{"formula": "bare amorphous InGaZnO4", "case": "surface In atom (bonded to 4 O, and to Cl of the adsorbate; 1.1 Å below the adsorbate-free surface's top heavy atom) beside intact adsorbed AlCl3, coverage 0.86 per nm²", "xc": "r²SCAN on r²SCAN+rVV10 geometries", "remark": "one small patch, and a learned potential made the glass", "Bader charge of In (ground state) [e]": 1.84, "Bader charge of In (with the core hole, counting its charge) [e]": 2.27}
{"formula": "bixbyite diindium trioxide", "sg": "Ia-3", "case": "Se replacing O, charge +2, atom: In with 4 O at 2.06 to 2.14 Å and 1 Se at 2.45 Å, 2.4 Å from the defect", "xc": "r²SCAN", "Bader charge of In (ground state) [e]": 1.75, "change in the Bader charge of In (from the perfect crystal) [e]": -0.18}
{"formula": "bare InP(110)", "case": "surface In atom (bonded to 3 P, and to O of the adsorbate; 0.5 Å below the adsorbate-free surface's top heavy atom) beside intact adsorbed EtOH, coverage 0.68 per nm²", "xc": "r²SCAN on r²SCAN+rVV10 geometries", "Bader charge of In (ground state) [e]": 1.01, "Bader charge of In (with the core hole, counting its charge) [e]": 1.18}